Computed values

[r2SCAN+D4+SOC] hexagonal Fr2ZnCdAs2 in P-6m2, No. 187: formation energy per atom = -0.47 eV/atom
[SCAN] tetragonal Hf2Ir2Co2SnAl in P-4m2, No. 115 (remark: doubtful: it includes the strain energy of another functional's geometry): formation energy per atom = -0.87 eV/atom
[LDA] rhombohedral In2Ga2Sb3As in R3m, No. 160 (remark: doubtful: it includes the strain energy of another functional's geometry): formation energy per atom = -0.07 eV/atom
[GGA-PBEsol] rhombohedral Hf2V2C3N in R-3m, No. 166: formation energy per atom = -0.94 eV/atom